Simulation summary

| formula | space group | case | theory | remark | result |
|---|---|---|---|---|---|
| (0 1 0)-oriented monoclinic Nb2Mo3 surface | C2/m, no. 12 | 13.5 Å film | PBEsol | - | work function 4.53 eV |
| rhombohedral tungsten disulfide | - | two-dimensional (2D) nanosheet, 2 layers | LDA | doubtful | electron affinity 4.21 eV |